At the transition-state theory on r2SCAN+rVV10 level, the reaction O-H* + WF6 → O-WF5* + HF at a full inhibitor layer of acetic acid (bound by AcOH + OH* → C2H3O2* + H2O; 3.4 per nm²), less one molecule per cell, on amorphous SiO2 surface with an OH density of 4.1 nm⁻² (cell footprint 1.45 nm², gas pressure set to 10 Pa) (remark: not checked against measurements; one patch of a glass that a learned potential made; the slab has a lower form; with estimated vibrations) shows a log10 of the net rate per site in s⁻¹, ignoring competing reactions (250 °C) of -3.7, a log10 of the net rate per site in s⁻¹, ignoring competing reactions (400 °C) of -2.8 and a log10 of the net rate per site in s⁻¹, ignoring competing reactions (550 °C) of -2.2.